With PW91, we obtain for Co4Al3Fe (Im-3m) a mean density of states in a window of roughly ±0.2 eV centred on E$_{F}$ of 0.379 states/eV per atom, a DOS spin polarization near E$_{F}$ of 91.32 % and a maximum local spin moment of 2.680 μB.
With DFT (PBE), we obtain for PdAuSn4Sb4 (C222) (+2.4% uniaxial strain along [010], other dimensions held) (remark: doubtful) a mean density of states in a window of roughly ±0.2 eV centred on E$_{F}$ of 0.524 states/eV per atom and a strain-induced change in total energy of 4.148 meV atom⁻¹.
With DFT (PBE), we obtain for Ba$_{2}$TiNbO$_{6}$ (P4/mmm) (using the Sr$_{2}$TiNbO$_{6}$ cell parameters) (remark: doubtful: the k-mesh, or the interpolation on it, may be too coarse) a mean density of states in a window of roughly ±0.2 eV centred on E$_{F}$ of 0.184 states/eV per atom.
Calculations on wurtzite InBi with DFT-LDA (remark: doubtful) yield a mean density of states in a window of roughly ±0.2 eV centred on E$_{F}$ of 0.051 states/eV per atom.
With rSCAN, we obtain for LaRe3Si2 (P6/mmm) (+3% biaxial strain in the (0001) plane) (remark: doubtful: the k-mesh, or the interpolation on it, may be too coarse) a mean density of states in a window of roughly ±0.2 eV centred on E$_{F}$ of 0.827 states/eV per atom.
With DFT (PBEsol), we obtain for a two-dimensional (2D) nanosheet of NiFePBr (uniaxial ΔL/L$_{0}$ = -1.6% along the in-plane direction orthogonal to a shortest lattice vector) a mean density of states in a window of roughly ±0.2 eV centred on E$_{F}$ of 0.621 states/eV per atom, a strain-induced change in total energy of 1.558 meV atom⁻¹ and a 2D uniaxial stress σ (positive in tension) of -1.038 N/m.
Calculations on Mo$_{2}$Co$_{2}$Ni (I4/mmm) (+1.5% equibiaxial strain in (110)) with DFT (PBEsol) yield a mean density of states in a window of roughly ±0.2 eV centred on E$_{F}$ of 1.133 states/eV per atom, a DOS spin polarization near E$_{F}$ of -54.28 %, a maximum local spin moment of 1.119 μB, a strain-induced change in total energy of 2.768 meV atom⁻¹ and a mean biaxial stress (tension positive) of 2.274 GPa.
Calculations on YNi$_{2}$B$_{2}$C (I4/mmm) (-2% uniaxial deformation along [001]) with DFT (PBEsol) yield a mean density of states in a window of roughly ±0.2 eV centred on E$_{F}$ of 0.426 states/eV per atom and a strain-induced change in total energy of 2.382 meV atom⁻¹.
With PBE+D3(BJ), we obtain for MgZn$_{3}$Se$_{4}$ (R$\bar{3}$m) (remark: doubtful) a mean density of states in a window of roughly ±0.2 eV centred on E$_{F}$ of 0.174 states/eV per atom.
With DFT (PBEsol), we obtain for La2Au3Sb (Pmm2) (-0.5% biaxial strain in the (001) plane) a mean density of states in a window of roughly ±0.2 eV centred on E$_{F}$ of 0.538 states/eV per atom.
Calculations on Sr$_{2}$TiRuO$_{6}$ (I4/m) with DFT (PBEsol) yield a mean density of states in a window of roughly ±0.2 eV centred on E$_{F}$ of 0.288 states/eV per atom, a DOS spin polarization near E$_{F}$ of -48.68 % and a maximum local spin moment of 1.319 μB.
Calculations on ZrMoCN (P3m1) with r²SCAN+rVV10 yield a mean density of states in a window of roughly ±0.2 eV centred on E$_{F}$ of 0.716 states/eV per atom and a mean Fermi speed of 2.986 10⁵ m/s.